DFT results

orthorhombic Al1 B3 N4 (space group Imm2) by GLLB-SC → m_e* 0.88 m_0
rhombohedral Al1 Ga3 P4 (space group R3m), -1.2% biaxial strain parallel to (0001) by GFN1-xTB (tight binding) → atomic volume 21.8 Å3/atom
Pt1 S2 Se2 Zr1, two-dimensional (2D) nanosheet, uniaxial ΔL/L_0 = +1.5% along the in-plane direction orthogonal to a shortest lattice vector by revPBE → calculated E_gap 0.59 eV
rhombohedral Al1 Ga1 In2 S6 (space group R3) by MACE-MPA-0 (machine-learned potential) (remark: without LO-TO splitting) → top zone-centre optical mode 328 1/cm
In8TeSSe6 (space group R3m), -3% biaxial strain in the (0001) plane by r2SCAN+D3(BJ) → hole effective mass m_h* harmonically averaged over directions 0.295 m_0
PtIrGeSi (space group Pm) by DFT-PBE → formation energy per atom -0.58 eV atom⁻¹
YScInN3 (space group P3m1), +3.6% shear strain between [11-20] and [0001] by DFT (LDA) (remark: doubtful) → m_e* 0.48 m_0
Zn4Te2SSe (space group Amm2), at 2 GPa by TASK → calculated E_gap 2.28 eV